Compound, Space group, Functional, Plasma frequency ω_p [eV], RMS Fermi velocity [×10⁵ m/s], ρ·λ [×10⁻¹⁶ Ω m²], Minimum plasma frequency [eV], Largest intraband plasma frequency [eV], ρλ along the most favorable axis [×10⁻¹⁶ Ω m²]
Ti4CrAl3, P4/mmm, r2SCAN, 2.98, 2.95, 17.8, 1.20, 3.55, 12.7